First-principles data

We ran r2SCAN+rVV10 on RbInS2 (space group C2/c) and found that its shear elastic modulus is 12 GPa and its Young modulus is 31 GPa. When AgHgCdInS4 (space group I-4) is calculated with r2SCAN+rVV10, the heat of formation is -0.5 eV per atom. We ran DFT-r2SCAN on OsRe2C (space group P-6m2, No. 187) and found that its magnetic moment per atom is 0.0 μB per atom. When Mn19Co4Se14 (space group P-4m2, No. 115) is calculated with DFT-r2SCAN, the maximum local moment m_max is 4.25 μ_B, the net magnetization is 0.34 T, the abs((N_↑ − N_↓)/(N_↑ + N_↓)) at E_F is 73 % and the min(E_non-FM) − E_FM is -88 meV per magnetic atom. We ran DFT-HSE06 on CaLaO4 (space group Cm, No. 8) and found that its HSE06 maximum zone-center phonon frequency without the non-analytical term correction is 1269 cm⁻¹, its HSE06 Raman efficiency of the most intense line above 50 cm⁻¹ is 282.2 10⁻⁹ per cm and steradian, its HSE06 differential Raman cross section per unit volume summed over all non-LO lines above 50 cm⁻¹ is 1106.5 10⁻⁹ per cm and steradian, its fraction of the total integrated Raman intensity in the strongest peak (HSE06) is 26 % and its wavenumber of the most intense Raman band calculated with HSE06 is 1269 cm⁻¹. When AlGaOs (space group Fdd2, No. 43) is calculated with Meep, on r2SCAN with the gap of HSE06, the extinction ratio of the wire grid at 365 nm is 33.4 dB and the transmittance of the wire-grid polariser at a wavelength of 365 nm is 60 %. When L12 AlCu3 (space group Pm-3m, No. 221) is calculated with DFT-r2SCAN, the calculated band gap is 0.0 eV. When V2Ba3S8 (space group I-43d, No. 220) is calculated with DFT-r2SCAN, the shear elastic modulus is 11 GPa and the Young modulus is 29 GPa.